First-principles data

compound	system	theory	remark	O 1s binding energy shift in the initial-state approximation, relative to the O mean in the pristine film [eV]	initial-state contribution to the O 1s binding energy shift, referenced to the same atom with no defect present [eV]
reduced-density amorphous InGaZnO4 (ρ = 5.24 g cm⁻³)	O atom (bonded to 1 In and 2 Zn; 2.74 Å from the defect) at interstitial H (charge -1; as H on metal; nearest metals Ga at 1.6 Å, Zn at 1.7 Å, In at 3.3 Å, Ga at 3.4 Å and In at 3.4 Å)	r²SCAN	not checked against measurements; a learned potential made the glass; usually not the lowest form at this charge; without the cell's charged background, about 0.2 eV higher per unit of positive charge; with the core hole its sign may differ	-0.55	-0.10